[r²SCAN+rVV10] Y2WO6 (P2/c): elastic shear modulus = 81 GPa, Young's modulus = 210 GPa